Calculated properties

## ethylenediamine-promoted Si–O bond hydrolysis of the SiO2 cluster model Si(OH)2F-OSiH3 in water, 3 further explicit waters, etchant at 1 mol/L, an alternative to the lowest path found, associative path
ωB97M-V/C-PCM//B3LYP-D4 results
remark: this method missed its lab check
maximum Gibbs energy rise from the reactants or any minimum to a later transition state at 25 °C: 54.1 kJ mol⁻¹

## Al1 N1, aluminum-site potassium (K_Al), charge -2, no free-carrier scattering, averaged over directions
HSE06 (partly with r²SCAN force constants) + T-matrix and Boltzmann transport results
remark: the same calculation in r2SCAN missed its lab check on dopants that give free carriers; the defect's scattering is probably a little low
defect density required to reduce the lattice thermal conductivity by 10% at 300 K: 2.5e+18 per cm³
defect density required to reduce the lattice thermal conductivity by 50% at 300 K: 4.5e+19 per cm³

## the gas-phase dissociative electron attachment e⁻ + CuCp2 → CuCp + Cp⁻
PBE0-D3(BJ)//ωB97X-D3(BJ) results
remark: not checked against measurements
thermochemical threshold at 0 K: 0.36 eV

## hydrogenated amorphous silicon carbide (SiC:H) with 42% H (modelled as Si40C44H60), reaction Si-H + H2 → Si-H + H2 of one molecule with one Si-H bond, at one 1.5 Å bond picked for a low product, with the attacked Si bonded to 1 H and 3 C, and the leaving H to 1 Si
r²SCAN+rVV10 results
remark: the glass is a bond-switching model; an exchange, so it measures only a rearrangement of the glass
zero-point energy correction to the energy of reaction (from the gas-phase molecule and the empty glass, with the by-product released as free gas): 0.00 eV